{"compound": "NaPbTiRuO6", "space_group": "F-43m, no. 216", "method": "r2SCAN+rVV10", "net magnetization [μ_B/atom]": 0.00}
{"compound": "Zr2OsPtSb2", "space_group": "Pmn21", "method": "r2SCAN+D3", "net magnetization [μ_B/atom]": 0.00}
{"compound": "S4O7Cl6", "space_group": "C2, no. 5", "method": "r2SCAN+D4", "net magnetization [μ_B/atom]": 0.00}
{"compound": "GeIrTe", "space_group": "P21/c", "method": "DFT (PBE)", "net magnetization [μ_B/atom]": 0.00}
{"compound": "La2TiH2O4", "space_group": "Fmm2", "method": "r2SCANh", "net magnetization [μ_B/atom]": 0.00}
{"compound": "ScTa3S6", "space_group": "P6322, no. 182", "method": "r2SCAN meta-GGA", "net magnetization [μ_B/atom]": 0.00}
{"compound": "NaFe2Cl7", "space_group": "C2/c, no. 15", "method": "r2SCAN+U+rVV10", "net magnetization [μ_B/atom]": 0.00}
{"compound": "Na3CO2I3", "space_group": "R-3c, no. 167", "method": "DFT (PBE)", "net magnetization [μ_B/atom]": 0.00}
{"compound": "TlBiCl4", "space_group": "C2/c, no. 15", "method": "DFT (PBE)", "net magnetization [μ_B/atom]": 0.00}
{"compound": "CaF2·6H2O", "space_group": "P321, no. 150", "method": "r2SCAN+D3", "net magnetization [μ_B/atom]": 0.00}
{"compound": "Ag2SnTe2", "space_group": "R-3m", "method": "r2SCAN+rVV10", "net magnetization [μ_B/atom]": 0.00}
{"compound": "Sr4NiTaO8", "space_group": "Cmmm, no. 65", "method": "r2SCAN+U", "remark": "the magnetic order is undecided", "net magnetization [μ_B/atom]": 0.07}
{"compound": "TaMo", "space_group": "Pm-3m", "method": "r2SCAN meta-GGA", "net magnetization [μ_B/atom]": 0.00}
{"compound": "PrCdSb2", "space_group": "P4/nmm, no. 129", "method": "r2SCAN+rVV10", "remark": "4f moments left out", "net magnetization [μ_B/atom]": 0.00}
{"compound": "PbZnF6", "space_group": "R-3, no. 148", "method": "DFT (PBE)", "net magnetization [μ_B/atom]": 0.00}
{"compound": "BaLaBiMnO6", "space_group": "P-1, no. 2", "method": "r2SCAN+U", "net magnetization [μ_B/atom]": 0.00}
{"compound": "V2Rh6B", "space_group": "Fm-3m", "method": "r2SCAN meta-GGA", "net magnetization [μ_B/atom]": 0.00}
{"compound": "LuRh2B2", "space_group": "Fddd, no. 70", "method": "r2SCAN meta-GGA", "net magnetization [μ_B/atom]": 0.00}
{"compound": "Cs2PaF7", "space_group": "Pmmn, no. 59", "method": "r2SCAN+rVV10", "net magnetization [μ_B/atom]": 0.00}
{"compound": "Mn2VO4", "space_group": "C2/c, no. 15", "method": "r2SCAN+U", "net magnetization [μ_B/atom]": 0.00}
{"compound": "V2(BO3)(CO3)", "space_group": "P2/c, no. 13", "method": "r2SCAN meta-GGA", "net magnetization [μ_B/atom]": 0.00}
{"compound": "LiCuAs", "space_group": "P4/nmm", "method": "r2SCAN+rVV10", "net magnetization [μ_B/atom]": 0.00}
{"compound": "RbAuZnSb2", "space_group": "P42/mmc", "method": "r2SCAN+rVV10", "net magnetization [μ_B/atom]": 0.00}
{"compound": "Mg(NO3)2", "space_group": "I-42d, no. 122", "method": "DFT (PBE)", "net magnetization [μ_B/atom]": 0.00}
{"compound": "Li2CdSe2", "space_group": "P3m1", "method": "r2SCAN+rVV10", "net magnetization [μ_B/atom]": 0.00}
{"compound": "Cs2TlNiF6", "space_group": "R-3m, no. 166", "method": "r2SCAN+U", "net magnetization [μ_B/atom]": 0.00}
{"compound": "antiperovskite K3AuO", "method": "rev-vdW-DF2", "net magnetization [μ_B/atom]": 0.00}
{"compound": "Cu2FeS6", "space_group": "Pnnm, no. 58", "method": "DFT (PBE)", "net magnetization [μ_B/atom]": 0.00}
{"compound": "LiCd4As3", "space_group": "Cm, no. 8", "method": "r2SCAN meta-GGA", "net magnetization [μ_B/atom]": 0.00}
{"compound": "Na2BeSi5O12", "space_group": "C2", "method": "r2SCAN meta-GGA", "net magnetization [μ_B/atom]": 0.00}
{"compound": "Fe5Pd3B", "space_group": "P-62m, no. 189", "method": "DFT (PBE)", "net magnetization [μ_B/atom]": 0.00}
{"compound": "CrTcI7", "space_group": "P42/m, no. 84", "method": "r2SCAN+rVV10", "net magnetization [μ_B/atom]": 0.00}